amorphous Al2O3 with 7.2 OH per nm², Cl atom (in a molecule with no bond to the surface; bonded to Si; accepting an H bond from O) of intact adsorbed SiMe3Cl, coverage 0.90 per nm²
functional: PBEsol ΔSCF on r2SCAN+rVV10 geometries
remark: its lab check passed, but had no case like this; one small patch, and a learned potential made the glass; the surface is metastable, as it has a lower form; at best metastable, as a reacted form is lower
Cl 2p3/2 core-level binding energy (CLBE, from the surface's pre-adsorption vacuum level, aligned to one measured peak): 204.68 eV

a-SiO₂ with CH₃ bonded to surface Si at 4.1 groups/nm², Cl atom (bonded to C of the surface) of reacted Cl2 (split into CH3Cl (with CH3 from the slab, with no bond to the surface) and Cl (on Si)), surface coverage 0.69 nm⁻²
functional: HSE06 ΔSCF on r2SCAN+rVV10 geometries
remark: its lab check passed, but had no case like this; one small patch, and a learned potential made the glass; other products may be lower
Cl 2p3/2 core-level binding energy (CLBE, from the surface's pre-adsorption vacuum level, aligned to one measured peak): 205.02 eV

amorphous HfO2 with 6.7 OH per nm², Cl atom (no bond to the surface; accepting 4 H bonds from O) of reacted Si2Cl6 (split into Cl5Si2 (on O) and Cl (with no bond to the surface)), coverage 0.84 per nm²
functional: HSE06 ΔSCF on r2SCAN+rVV10 geometries
remark: its lab check passed, but had no case like this; one small patch, and a learned potential made the glass; other products may be lower
Cl 2p3/2 core-level binding energy (CLBE, from the surface's pre-adsorption vacuum level, aligned to one measured peak): 201.94 eV

Si(110) with a full monolayer of H, one bound to each top Si atom, Cl atom (in Cl3Hf; bonded to Hf; one of 3 alike) of the adsorbed product of the step Si-H* + HfCl4 → Si-HfCl3* + HCl, surface coverage 0.80 nm⁻²
functional: HSE06 ΔSCF on r2SCAN+rVV10 geometries
remark: its lab check passed, but had no case like this; the product may have lower forms
Cl 2p3/2 core-level binding energy (CLBE, from the surface's pre-adsorption vacuum level, aligned to one measured peak): 204.42 eV

clean (0001) surface of ruthenium, Cl atom (in ClSi; bonded to Si) of reacted Si2Cl6 (split into ClSi (on Ru), 3 × Cl (on Ru) and Cl2Si (on Ru)), surface coverage 0.99 nm⁻²
functional: RPBE ΔSCF on r2SCAN+rVV10 geometries
remark: its lab check passed, but had no case like this; other products may be lower
chlorine 2p3/2 electron binding energy below the Fermi level after calibration against a single experimental peak: 199.27 eV